Simulation summary

crystal, space group, case, theory, remark, result
substitutional fluorine impurity (F_O) in amorphous In-Ga-Zn-O of composition In:Ga:Zn = 2:3:1, -, mean across sites, r2SCAN meta-GGA, "a learned potential made the glass; not checked against measurements; some of the neutral vacancies are shallow in r2SCAN, and may ionise in a larger cell", "Fermi level, counted upwards from the conduction band minimum, at which the ion takes two electrons and parts into a neutral O vacancy and a distant ion (charge +1) 0.60 eV"
isolated W adatom on Pt(111) under 1.5% biaxial tensile strain, -, -, transition-state theory on r2SCAN+rVV10 with PBEsol's prefactor, not checked against measurements; the slab's magnetism may be an artefact, per-path rate constant for hopping in the lowest-barrier direction at 25 °C 1900 s⁻¹; per-path rate constant for hopping in the lowest-barrier direction at 100 °C 140000 s⁻¹; per-path rate constant for hopping in the lowest-barrier direction at 250 °C 2e+07 s⁻¹; per-path rate constant for hopping in the lowest-barrier direction at 400 °C 3e+08 s⁻¹
baddeleyite-type hafnium(IV) oxide, -, "Sc incorporated on the Hf sublattice complexed with F incorporated on the O sublattice (Sc_{Hf}–F_{O}), charge-state-specific ground-state geometry", HSEsol, not checked against measurements, "relaxation volume ΔV_rel of the 0 charge state 0.3 Å^3; slope of the defect formation energy versus biaxial strain in the (001) plane (tensile positive) for charge state 0 8 meV/%; dE_f/dε (uniaxial stress ∥ [100], tensile ε > 0, q = 0) -10 meV/%"
"InGaZnO4 (amorphous, surface OH: 6.9 nm⁻²)", -, "loss peak (mostly the O-H stretch of OH bonded to Ga and Mo) in the infrared difference spectrum (after less before, reacting groups only, field normal to the surface, 20 cm-1 line width) of the step O-H* + O-MoO2Cl* → (O)2MoO2* + HCl (earlier: MoO2Cl2 binds at O-H and loses Cl as HCl), 1.2 nm² per periodic cell", r2SCAN+rVV10, "not checked against measurements; one small patch, and a learned potential made the glass; the product may have lower forms", "integrated IR intensity of a single line as high as the loss peak, per cell 17 km/mol"
amorphous indium gallium zinc oxide with an atomic ratio of In:Ga:Zn = 2:1:3, -, "O atom (bonded to 1 In, 2 Ga and 1 Zn; 3.52 Å from the defect) at an O vacancy holding one H (charge +1; as H on metal; the missing O was bonded to 1 In, 1 Ga and 2 Zn; nearest metals Zn at 1.8 Å, Zn at 1.9 Å, In at 2.2 Å, Ga at 2.3 Å and Zn at 3.4 Å)", LAK on r2SCAN geometries, such values missed their lab check; a learned potential made the glass, ¹⁷O quadrupole coupling constant (C_Q) 2.18 MHz
bare Cu(111) surface, -, "Cl atom (bonded to W, and to 2 Cu of the surface; one of 2 alike) of intact adsorbed WCl5, adsorbed at a surface density of 1.14 × 10¹⁴ per cm²", PBEsol ΔSCF on r2SCAN+rVV10 geometries, "its lab check passed, but had no case like this; may be in another magnetic state", "binding energy of the Cl 2p3/2 photoemission line (zero at the Fermi level, calibrated using one measured line) 198.42 eV"
Ga3AlP4, P-43m, "Au on Ga's site, an ordered alloy", HSE06 hybrid DFT, -, "ZPL (h⁺ capture at q = -2) 1.19 eV; Franck-Condon shift dFC for capture of a hole by a center of charge -2 0.19 eV; average phonon energy ⟨ħω⟩ for hole trapping at a defect of charge -2 31 meV; HR factor S, lower limit (h⁺ capture, charge state -2) 6.3; classical hole capture barrier (q = -2) 1.28 eV; photoluminescence peak energy for radiative recombination of a valence-band hole with the defect in charge state -2 1.00 eV"
zirconium(III) nitride, Fm-3m, "suspended (100)-oriented film, 0.23 nm in thickness,, 1 atom thick, at 300 K, current in the [011] direction", r2SCAN meta-GGA, "not checked against measurements; magnetic here, unlike the bulk, perhaps spuriously; functionals differ widely on its moments; another spin state competes", G_ball/W 2.21 G₀/nm; ballistic conductance per unit cross-sectional area 0.746 ×10¹⁵ S/m²; bulk-normalized ballistic conductance per area 0.661; ratio of electrical conductivity to that of the bulk for a common constant relaxation time 0.389; ratio of majority-spin to total ballistic conductance 77 %
ordered Hf0.5Zr0.5O2, Pc, "Y incorporated on the Zr sublattice complexed with Ta incorporated on the Hf sublattice (Y_{Zr}–Ta_{Hf}), polar orthorhombic phase, Hf and Zr in alternate (001) planes, charge +1, spin 1/2, about C1 symmetry, nucleus: Hf with 7 O at 2.05 to 2.21 Å, 2.16 Å from the atom with the most spin", HSE06 hybrid DFT, "a lower, rearranged state exists; the isotropic part lacks core polarization", smallest-magnitude principal value of the ¹⁷⁷Hf hyperfine tensor -19.2 MHz; ¹⁷⁷Hf HFC principal value Aii (second largest in magnitude) -20.6 MHz; ¹⁷⁷Hf A-tensor eigenvalue of largest magnitude -21.9 MHz
gallium monophosphide, -, "Zn incorporated on the Ga sublattice complexed with O incorporated on the P sublattice (Zn_{Ga}–O_{P}), charge -1, spin 1/2, about Cs symmetry, nucleus: P with 4 Ga at 2.36 to 2.37 Å, 6.0 Å from the atom with the most spin, mean of 2 alike", PBEsol on HSE06 geometries, this charge is never the stable one; the isotropic part lacks core polarization; in a test radical the isotropic part was over 25% off the all-electron value, isotropic hfcc a(³¹P) 77.3 MHz; ³¹P anisotropic hyperfine coupling constant b (A∥ = a + 2b) 4.83 MHz
amorphous indium gallium zinc oxide with an atomic ratio of In:Ga:Zn = 1:2:1, -, "O vacancy with one H 3.7 Å away (charge 0; as H on metal; the missing O was bonded to 1 In and 2 Ga; the metals nearest to the vacant site are In at 1.7 Å, Ga at 1.8 Å, In at 2.7 Å, Ga at 2.8 Å and Ga at 3.2 Å)", r2SCAN meta-GGA, not checked against measurements; a learned potential made the glass; it may ionize in a larger cell; this form is never the stable one in HSE06, "rms width of the whole ESR spectrum from In, Ga and H hyperfine coupling 226.6 mT; standard deviation of the complete electron paramagnetic resonance line shape from hyperfine coupling to all indium, gallium and hydrogen nuclei but the single largest contributor 45.0 mT; spin delocalization (participation ratio, fraction of the ~170-atom cell) 0.061"
amorphous ternary oxide containing indium and zinc in a mole ratio of 2 to 1, -, "In atom (bonded to 5 O; 3.97 Å from the defect) at two interstitial H from a split H2 (charge 0; as one H on metal and a hydroxyl; the metals nearest to either H are Zn at 1.6 Å, Zn at 1.7 Å, In at 2.6 Å, Zn at 2.6 Å and In at 2.6 Å)", r2SCAN meta-GGA, not checked against measurements; a learned potential made the glass; with the core hole its sign may differ, "initial-state ΔBE(In 1s) vs. the In mean in the defect-free film 0.38 eV; In 1s binding energy shift in the initial-state approximation, relative to the same atom without the defect -0.07 eV"